First-principles data

With scalar-relativistic Hartree-Fock, we obtain for a free pair of neutral gallium and arsenic atoms (lowest electronic state found, head-on collision, by centre-of-mass energy) (remark: not checked against measurements) a closest-approach distance at 1000 eV of 0.582 Å and a closest-approach distance at 3000 eV of 0.4047 Å.
Calculations on silicon on the hafnium site (SiHf) in hafnon (hafnium silicate) (charge 0, Cs symmetry) with HSE06 at r2SCAN's lattice (remark: the structure may be metastable in r2SCAN) yield a mean Si–O distance (defect Si to 4 O neighbours) of 1.766 Å.
With RPBE//rev-vdW-DF2, we obtain for an adlayer of OH on Si-terminated C49-TiSi2(021) (axes a < c < b) (1.36 nm² cell) (remark: not checked against measurements) an adlayer formation energy per adsorbate at 0.7/nm², with gaseous H₂O and H₂ as reference states of -0.90 eV, an adlayer formation energy per adsorbate at 2.2/nm², with gaseous H₂O and H₂ as reference states of -0.86 eV, an adlayer formation energy per adsorbate at 3.7/nm², with gaseous H₂O and H₂ as reference states of -0.82 eV, an adlayer formation energy per adsorbate at 5.9/nm², with gaseous H₂O and H₂ as reference states of -0.77 eV and an adlayer formation energy per adsorbate at 7.4/nm², with gaseous H₂O and H₂ as reference states of -0.75 eV.
Calculations on AlN with dual cation substitution by Ca (16.7%) and Zr (16.7%) in the layered-hexagonal (h-BN-type) phase, layers held planar (stress-free, one quasi-random Al32Ca8Zr8N48 cell) with r2SCAN+rVV10 yield a mean Bader charge on Al atoms of 2.50 e, a mean Bader charge on Ca atoms of 1.40 e, a mean Bader charge on Zr atoms of 2.30 e and a mean Bader charge on N atoms of -2.28 e.
Calculations on oxygen vacancy in amorphous Ga–Zn–O (Ga:Zn = 1:5) (mean over sites) with DFT-r2SCAN (remark: a learned potential made the glass; not checked against measurements) yield an Ea,min (single vacancy hop, q = +2) of 0.74 eV.
Calculations on CH₃CH* → CH₃* + CH* on TaN(101̄1) (ε phase, N-term.) with rev-vdW-DF2 (remark: this method missed its lab check) yield an Ea from the adsorbed reactant of 0.60 eV.
With LC-ωPBE-D3(BJ)/SMD//B3LYP-D4, we obtain for HF-induced splitting of Si(OH)F₂-OSiH₃ (SiO₂ model cluster) at its Si–O bond under aqueous conditions (3 further explicit waters, etchant at 1 mol/L, associative path) (remark: this method missed its lab check) a relative Gibbs energy of the pre-reactive complex (25 °C, separated reactants as zero) of 18.5 kJ/mol, a ΔG_TS1 vs. isolated reactants (Si–F bond making plus 2 H transfers, T = 25 °C) of 38.4 kJ/mol, a ΔG of the first intermediate (adduct) vs. separated reactants at 25 °C of 10.8 kJ/mol, a Gibbs free energy of the second intermediate (adduct) relative to the separated reactants at 25 °C of 30.8 kJ/mol, a relative Gibbs energy of TS3 (Si-O scission, 25 °C, separated reactants = 0) of 36.8 kJ/mol and a G(product complex) − G(separated reactants) at 25 °C of 22.7 kJ/mol.
With HSE06-D3(BJ)//r2SCAN+rVV10 with a CCSD(T) cluster correction, we obtain for the reaction AsH3(g) → AsH2* + H* (dissociative adsorption) at the two atoms of the upper terrace's last dimer (bare Si and bare Si) on otherwise H-covered Si(001)-2×1 with rebonded SB steps (4.73 nm² cell) (remark: not checked against measurements) an adsorption energy of the reactant before it reacts (negative values mean binding) of -0.56 eV and an E_rxn (product vs. separated reactants) of -2.44 eV.